[r2SCAN] cobalt metal, thin (0001)-oriented layer, thickness ~8 Å, Cu replacing the outermost Co atoms: total magnetic moment per atom = 0.8 μ_B/atom
[r²SCAN+SOC] PtPb4 in P4/nbm, (101) surface, 8.9 Å film: E_vac − EF = 3.9 eV
[LDA] Sb₂Se₂Te, neutral Sb monovacancy in a sheet, 35-atom cell, μi = μi(pure element) (remark: doubtful: it includes the strain energy of another functional's geometry): formation energy E_f = 2.0 eV
[PBE] ZB indium monoarsenide, neutral In-on-As antisite, supercell size: 32 atoms (remark: doubtful: the moment doesn't fit the electron count, so bands are partly filled on this k-mesh): total magnetization of the cell = 0.960 Bohr magnetons, maximum atom-resolved spin moment = 0.122 Bohr magnetons